Computed values

With DFT (r2SCAN), we obtain for In3 S6 Y1 (#146) a net magnetization of 0.00 μB/atom.
Calculations on Sr3Ni2H9 (P-3m1) with DFT (r2SCAN) yield a net magnetization of 0.00 μB/atom.
Calculations on Al1 N3 Zr4 (#194) with DFT (r2SCAN) yield a net magnetization of 0.00 μB/atom.
Calculations on CuSbSe (Pmn21) with vdW-DF-cx yield a net magnetization of 0.00 μB/atom.
With DFT (r2SCAN), we obtain for Ba5 S8 Y3 (#166) a net magnetization of 0.00 μB/atom.
Calculations on Ti3SiC2 (P63/mmc) with DFT (r2SCAN) yield a net magnetization of 0.00 μB/atom.
Calculations on Br2 Cs1 S3 (#2) with r2SCAN+rVV10 yield a net magnetization of 0.00 μB/atom.
Calculations on rock-salt ZnO (Fm-3m) with DFT (r2SCAN) yield a net magnetization of 0.00 μB/atom. In the lab, ZnO (P63mc) shows a saturation moment per atom of 0.0045 μB (298 K, defect-induced, 480 nm sputtered oxygen-tuned film; thicker films diamagnetic, SQUID magnetometry).
Calculations on O5 Pb2 Te1 (#15) with r2SCAN+rVV10 yield a net magnetization of 0.00 μB/atom.
Calculations on Mg2Ir6B (Fm-3m) with DFT (r2SCAN) yield a net magnetization of 0.00 μB/atom.
Calculations on Mn2Ge (P63/mmc) with DFT (r2SCAN) yield a net magnetization of 0.00 μB/atom.
With DFT (r2SCAN), we obtain for Ba1 O2 Zn1 (#152) a net magnetization of 0.00 μB/atom.